Computed values

compound & symmetry & case & method & result \\
\hline
MgCdZn$_3$S$_5$(11-20) slab & R3m, no. 160 & 5.8 Å thick layer & WC & electron affinity 3.2 eV \\
AlBSb$_2$ & P-4m2, no. 115 & $\mathrm{Si_{B}}$, substituted fraction x = 1/8 & PBEsol & lattice constant a 4.047 Å; lattice constant c 5.860 Å; mean distance from the doped site to its 4 nearest neighbours 2.656 Å; change in volume per atom 2.816 % \\